DFT results

Calculations on SiCl2N(CH3)2 adsorbed on the NiSi (010) facet terminated by nickel and silicon (b axis shortest, c axis longest) with rev-vdW-DF2 yield a shortest bond from adsorbate N to surface Si of 1.97 Å, a shortest bond from adsorbate Si to surface Ni of 2.20 Å, a shortest bond from adsorbate Si to surface Si of 2.67 Å, a C-N bond length within the adsorbate of 1.49 Å, a N-Si bond length within the adsorbate of 1.95 Å and a longest Si-Cl bond length within the adsorbate of 2.11 Å.